Computed values

Within RPBE//rev-vdW-DF2, AlH2(N(CH3)2)* on Al-terminated Ni2Al3(10-11) (remark: the same calculation in rev-vdW-DF2 missed its lab check on binding energies) is found to have a harmonic Gibbs free energy of adsorption at 10 Pa and 200 °C of -0.42 eV, a harmonic Gibbs free energy of adsorption at 10 Pa and 300 °C of -0.14 eV and a harmonic Gibbs free energy of adsorption at 10 Pa and 400 °C of 0.13 eV.